First-principles data

r2SCAN+rVV10//rev-vdW-DF2 gives MoF6(g) + 3 CH3CH2OH(g) → Mo(s) + 3 CH3CHO(g) + 6 HF(g) (remark: this method missed its lab check, putting depositions too far uphill) an electronic reaction energy of 4.63 eV, a reaction free energy with each gas at 1 bar (200 °C) of 0.70 eV, a reaction free energy with each gas at 1 bar (300 °C) of -0.03 eV and a reaction free energy with each gas at 1 bar (400 °C) of -0.76 eV.